First-principles data

| Crystal | Case | Functional | Density of states within about 0.2 eV of the Fermi level [states/eV per atom] |
|---|---|---|---|
| MgSc3Pd2 | (110) film, about 12 Å thick | vdW-DF-C09 | 0.899 |